Simulation summary

Task: estimate the r2SCAN result for Pt(i) in aluminum nitride (AlN) (remark: the spin is unsure; a lower state may be missing).
Answer: local magnetic moment on the Pt atom in charge state +1, within its PAW sphere 0.47 μ_B

Q: What does BEEF-vdW on rescaled rev-vdW-DF2 geometries give for Cl in place of one Ru atom 4.4 Å below the Ru(10-11) surface (remark: the same calculation in rev-vdW-DF2 missed its lab check on pure metals)?
A: The substitution energy ΔE_sub (Cl source: HCl gas minus 0.5 H2, Ru sink: solid Ru) is 4.51 eV.

Q: What does transition-state theory on r²SCAN+rVV10 give for the reaction MoCl5 → MoCl4* + Cl* at a full inhibitor layer of 2,2,6,6-tetramethyl-3,5-heptanedione (enol) (bound by Hthd → C11H19O2* + ½ H2; 1.3 per nm²), less one molecule per cell, on bare W(110) (1.48 nm² cell, gas at 10 Pa) (remark: not checked against measurements; an unconfirmed saddle; with estimated vibrations)?
A: The log10 of the reaction probability per surface collision at 400 °C is 0.0.

Task: estimate the optB88-vdW//rev-vdW-DF2 result for H adatom on Ir(111) precovered with 5.8 I atoms per nm² (1.03 nm² surface supercell) (remark: the same calculation in rev-vdW-DF2 missed its lab check on clean surfaces).
Answer: ΔE_form, H2(g) reference -0.45 eV and ΔE_ads relative to the clean surface (positive = weaker adsorption) 0.02 eV

Task: estimate the r²SCAN+rVV10 result for magnesium and hafnium co-doped zinc blende GaN, 8.33 at.% Mg and 8.33 at.% Hf on the cation sublattice (cell and ions relaxed to zero stress, single Ga40Mg4Hf4N48 SQS cell) (remark: not checked against measurements).
Answer: energy above the wurtzite phase 17.7 meV per formula unit

Task: estimate the HSE06 on r²SCAN+rVV10 geometries result for wurtzite-structure GaN with 16.7% of its cation sites occupied by Gd (fully relaxed, one Ga40Gd8N48 SQS, lowest unconstrained polarization switching pathway found for 48 f.u.) (remark: not checked against measurements).
Answer: barrier height for polarization switching 82.3 meV per formula unit

Task: estimate the PBEsol result for monoclinic P21/c ZrO2 co-doped with Sc (3.12%) and Nb (3.12%) on the cation sublattice (cell and ions relaxed to zero stress, single Zr30ScNbO64 SQS cell).
Answer: tr(ε^S)/3 (static, relative) 21.0, lowest principal low-frequency permittivity at constant strain, electronic plus ionic 17.1, middle eigenvalue of the static dielectric tensor at fixed strain 21.9 and greatest principal value of the static relative permittivity tensor at zero strain change 24.0

Task: estimate the PBEsol on HSE06 geometries result for Zr(Si) in alpha-quartz silica [P3221, trigonal] (charge -1, spin 1/2, about C2 symmetry, nucleus: O with 1 Si at 1.58 Å and 1 Zr at 2.02 Å, 2.02 Å from the atom with the most spin, mean of 2 alike) (remark: a lower, rearranged state exists).
Answer: ¹⁷O A_iso -5.61 MHz, anisotropic ¹⁷O hyperfine coupling constant b (A∥ = a + 2b) -3.57 MHz, quadrupolar coupling constant χ of oxygen-17 -2.26 MHz and local spin population from Voronoi analysis 0.046 electrons

Task: estimate the transition-state theory on optB88-vdW//r²SCAN+rVV10 result for the reaction [C5H7O2]* + Ru(EtCp)2 → EtCp* + [C5H7O2]Ru(EtCp)* (Ru(EtCp)2 = bis(ethylcyclopentadienyl)ruthenium) at a full inhibitor layer of acetylacetone (enol) (bound by Hacac + OH* → C5H7O2* + H2O; 2.8 per nm²) on Cu2O(100) with 5.6 bridging OH/nm² (model of native copper oxide) (A = 1.43 nm², P = 10 Pa) (remark: not checked against measurements; from a constrained structure, not a true saddle; the constraint may raise the top; the product can fall back, so it assumes a further step that takes 1 s; with estimated vibrations).
Answer: log10 of the net rate per site in s⁻¹ at 150 °C, ignoring competing reactions -32.1, log10 of the net rate per site in s⁻¹ at 250 °C, ignoring competing reactions -28.5 and log10 of the net rate per site in s⁻¹ at 350 °C, ignoring competing reactions -26.1

Task: estimate the r²SCAN+rVV10 result for wurtzite-structure AlN with 8.33% of its cation sites occupied by Lu (cell and ions relaxed to zero stress, single Al44Lu4N48 SQS cell).
Answer: Al effective coordination number 4.0, average length of bonds to Al 1.897 Å, Lu effective coordination number 4.0, average length of bonds to Lu 2.136 Å, N effective coordination number 3.9 and average length of bonds to N 1.905 Å

Q: What does RPBE//r²SCAN+rVV10 give for the reaction HI(g) → I(surface) + 1/2 H2(g) on I-adsorbed Al(110) (θ = 2.2 I/nm², initially adsorbate-free surface) (surface unit cell of 0.90 nm²) (remark: r2SCAN+rVV10 missed its lab check)?
A: The mean energy of reaction for building up this coverage from zero is -1.26 eV.

Task: estimate the ωB97M-V//r²SCAN+rVV10 result for NH3/hydroxylated m-ZrO2(-111), bridging OH density 4.5 nm⁻² (non-dissociative adsorption, θ = 0.75 nm⁻²) (remark: not checked against measurements; a bond of the surface opens).
Answer: adsorption energy (negative if bound) -1.26 eV